Computed values

SevenNet-0+D3(BJ) (machine-learned potential) run on KNb3O9Rb2 (space group P3m1) finished: shear modulus (Hill average) = 27.22 GPa, Young's modulus (Hill average) = 75.62 GPa, highest zone-centre vibration of the computed cell = 852.1 cm⁻¹, energy of mixing from KNbO3 and RbNbO3 in the R3m structure = 0.682 meV/atom, Poisson's ratio (Hill average) = 0.389, longitudinal speed of sound in a polycrystal = 5.411 km/s
MACE-MPA-0+D3(BJ) (machine-learned potential) run on CdGeIn2N4 (space group I-42m) finished: shear modulus (Hill average) = 46.78 GPa, Young's modulus (Hill average) = 125.3 GPa, elastic constant C11 = 193.8 GPa, elastic constant C12 = 121.9 GPa, elastic constant C13 = 114.8 GPa, elastic constant C33 = 127.8 GPa
PET-OMat-S (machine-learned potential) run on Co7CuAg2 (space group Amm2) finished: shear modulus (Hill average) = 39.03 GPa, Young's modulus (Hill average) = 106.5 GPa, highest zone-centre vibration of the computed cell = 273.1 cm⁻¹, energy of mixing from Co7Ag3 and Co7Cu3 in the Amm2 structure = -16.30 meV/atom, Poisson's ratio (Hill average) = 0.364, longitudinal speed of sound in a polycrystal = 4.480 km/s
SevenNet-0 (machine-learned potential) run on Fe2Ru2V3 (space group R-3m) finished: shear modulus (Hill average) = 41.90 GPa, Young's modulus (Hill average) = 118.1 GPa, elastic constant C11 = 305.5 GPa, elastic constant C12 = 181.8 GPa, elastic constant C13 = 170.2 GPa, elastic constant C33 = 293.2 GPa
PET-OMat-S (machine-learned potential) run on Fe8Sn (space group I4/mmm) finished: shear modulus (Hill average) = 67.90 GPa, Young's modulus (Hill average) = 174.7 GPa, elastic constant C11 = 281.9 GPa, elastic constant C12 = 74.40 GPa, elastic constant C13 = 104.2 GPa, elastic constant C33 = 146.4 GPa
PET-OMat-S (machine-learned potential) run on BaSr3Ir4 (space group Pm) finished: shear modulus (Hill average) = 20.23 GPa, Young's modulus (Hill average) = 54.15 GPa, highest zone-centre vibration of the computed cell = 257.5 cm⁻¹, energy of mixing from BaIr and SrIr in the Pnma structure = 7.594 meV/atom, Poisson's ratio (Hill average) = 0.339, longitudinal speed of sound in a polycrystal = 3.161 km/s
PET-OMAD-S (machine-learned potential) run on CaAsP2 (space group P-1) finished: shear modulus (Hill average) = 28.56 GPa, Young's modulus (Hill average) = 72.24 GPa, Poisson's ratio (Hill average) = 0.265, longitudinal speed of sound in a polycrystal = 5.029 km/s, transverse speed of sound in a polycrystal = 2.845 km/s, elastic Debye temperature = 342.4 K
PET-OMat-S (machine-learned potential) run on CaCl4I2RbV (space group C2) finished: shear modulus (Hill average) = 4.76 GPa, Young's modulus (Hill average) = 12.52 GPa, highest zone-centre vibration of the computed cell = 293.7 cm⁻¹, energy of mixing from RbCaVCl6 and RbCaVI6 in the P312 structure = -6.974 meV/atom, Poisson's ratio (Hill average) = 0.315, longitudinal speed of sound in a polycrystal = 2.443 km/s
HSE06 run on Ca3F8Mg (space group Immm) finished: shear modulus (Hill average) = 26.35 GPa, Young's modulus (Hill average) = 70.54 GPa, energy of mixing from MgF2 and CaF2 in the P42/mnm structure = 24.43 meV/atom, Poisson's ratio (Hill average) = 0.339, longitudinal speed of sound in a polycrystal = 6.217 km/s, transverse speed of sound in a polycrystal = 3.072 km/s
PET-OMAD-S (machine-learned potential) run on Mo13V2 (space group P-1) finished: shear modulus (Hill average) = 88.74 GPa, Young's modulus (Hill average) = 238.0 GPa, Poisson's ratio (Hill average) = 0.341, longitudinal speed of sound in a polycrystal = 6.076 km/s, transverse speed of sound in a polycrystal = 2.986 km/s, elastic Debye temperature = 404.7 K
MACE-MPA-0 (machine-learned potential) run on B6CaCrV (space group Imm2) finished: shear modulus (Hill average) = 155.5 GPa, Young's modulus (Hill average) = 376.0 GPa, highest zone-centre vibration of the computed cell = 833.1 cm⁻¹, energy of mixing from CaCr2B6 and CaV2B6 in the Immm structure = -2.587 meV/atom, Poisson's ratio (Hill average) = 0.209, longitudinal speed of sound in a polycrystal = 10.22 km/s
HSE06 run on YScVAsO8 (space group I-4m2) finished: shear modulus (Hill average) = 57.76 GPa, Young's modulus (Hill average) = 152.9 GPa, elastic constant C11 = 244.9 GPa, elastic constant C12 = 53.18 GPa, elastic constant C13 = 100.2 GPa, elastic constant C33 = 334.3 GPa
PET-MAD-S 1.6 (machine-learned potential) run on HfNb11 (space group Cmmm) finished: shear modulus (Hill average) = 16.12 GPa, Young's modulus (Hill average) = 46.19 GPa, Poisson's ratio (Hill average) = 0.432, longitudinal speed of sound in a polycrystal = 3.887 km/s, transverse speed of sound in a polycrystal = 1.341 km/s, elastic Debye temperature = 171.5 K
MACE-MPA-0 (machine-learned potential) run on LaYNi7 (space group R3m) finished: shear modulus (Hill average) = 51.66 GPa, Young's modulus (Hill average) = 135.9 GPa, highest zone-centre vibration of the computed cell = 280.5 cm⁻¹, energy of mixing from Y2Ni7 and La2Ni7 in the R-3m structure = 5.825 meV/atom, Poisson's ratio (Hill average) = 0.315, longitudinal speed of sound in a polycrystal = 4.883 km/s
SevenNet-0+D3(BJ) (machine-learned potential) run on Cl2GeY2 (space group R-3m) finished: shear modulus (Hill average) = 10.35 GPa, Young's modulus (Hill average) = 28.46 GPa, elastic constant C11 = 66.67 GPa, elastic constant C12 = 37.59 GPa, elastic constant C13 = 27.88 GPa, elastic constant C33 = 40.29 GPa
PET-MAD-S 1.6 (machine-learned potential) run on Br3ClI2Rb2Te (space group Cm) finished: shear modulus (Hill average) = 4.41 GPa, Young's modulus (Hill average) = 11.63 GPa, highest zone-centre vibration of the computed cell = 237.3 cm⁻¹, energy of mixing from Rb2TeBr4I2 and Rb2TeCl4I2 in the I4/m structure = 0.794 meV/atom, Poisson's ratio (Hill average) = 0.319, longitudinal speed of sound in a polycrystal = 2.035 km/s
PBEsol run on Ba2In2O5 (barium indate) (space group C2/m) finished: shear modulus (Hill average) = 37.27 GPa, Young's modulus (Hill average) = 96.47 GPa, Poisson's ratio (Hill average) = 0.294, longitudinal speed of sound in a polycrystal = 4.473 km/s, transverse speed of sound in a polycrystal = 2.415 km/s
MACE-MPA-0 (machine-learned potential) run on Mo2NbPt (space group Ama2) finished: shear modulus (Hill average) = 87.55 GPa, Young's modulus (Hill average) = 232.9 GPa, Poisson's ratio (Hill average) = 0.330, longitudinal speed of sound in a polycrystal = 5.318 km/s, transverse speed of sound in a polycrystal = 2.679 km/s, elastic Debye temperature = 352.5 K
PET-OMAD-S (machine-learned potential) run on MgPt2Si2Sr (space group P-3m1) finished: shear modulus (Hill average) = 46.06 GPa, Young's modulus (Hill average) = 118.5 GPa, elastic constant C11 = 199.0 GPa, elastic constant C12 = 81.35 GPa, elastic constant C13 = 50.20 GPa, elastic constant C33 = 115.3 GPa
MACE-MPA-0 (machine-learned potential) run on CrNbP (space group P-62m) finished: shear modulus (Hill average) = 108.7 GPa, Young's modulus (Hill average) = 287.0 GPa, elastic constant C11 = 414.6 GPa, elastic constant C12 = 174.6 GPa, elastic constant C13 = 225.2 GPa, elastic constant C33 = 324.1 GPa
PET-MAD-S 1.6 (machine-learned potential) run on AgMgPdZr (space group F-43m) finished: shear modulus (Hill average) = 26.84 GPa, Young's modulus (Hill average) = 73.60 GPa, elastic constant C11 = 116.9 GPa, elastic constant C12 = 84.23 GPa, elastic constant C44 = 37.47 GPa, Poisson's ratio (Hill average) = 0.371
r2SCAN run on ordered GaP0.5Sb0.5 (space group Pmc2_1) finished: shear modulus (Hill average) = 43.39 GPa, Young's modulus (Hill average) = 107.2 GPa, Poisson's ratio (Hill average) = 0.235, Vickers hardness (empirical estimate) = 6.552 GPa, longitudinal speed of sound in a polycrystal = 5.004 km/s, transverse speed of sound in a polycrystal = 2.943 km/s
MACE-MPA-0 (machine-learned potential) run on Ca4Co3NiO4 (space group Fmmm) finished: shear modulus (Hill average) = 35.45 GPa, Young's modulus (Hill average) = 92.58 GPa, highest zone-centre vibration of the computed cell = 633.0 cm⁻¹, energy of mixing from CaNiO and CaCoO in the P42/mmc structure = -5.242 meV/atom, Poisson's ratio (Hill average) = 0.306, longitudinal speed of sound in a polycrystal = 5.611 km/s
MACE-MPA-0 (machine-learned potential) run on ZrSe2 (space group C2/m) finished: shear modulus (Hill average) = 28.46 GPa, Young's modulus (Hill average) = 71.99 GPa, Poisson's ratio (Hill average) = 0.265, longitudinal speed of sound in a polycrystal = 3.775 km/s, transverse speed of sound in a polycrystal = 2.135 km/s, elastic Debye temperature = 251.9 K